compound	symmetry	theory	formation energy from the elements [eV atom⁻¹]
monoclinic CaAs<sub>2</sub>S<sub>3</sub>O	Cm	SevenNet-l3i5 (machine-learned potential)	-0.87
trigonal ordered Al<sub>0.25</sub>Ga<sub>0.75</sub>SeF	P3m1	r2SCAN+D3(BJ)	-1.68
monoclinic ordered CaHf<sub>0.5</sub>Zr<sub>0.5</sub>P<sub>2</sub>	P2/m	BEEF-vdW	-1.28
monoclinic ordered GeS<sub>0.5</sub>Se<sub>1.5</sub>	Cm	rev-vdW-DF2	-0.22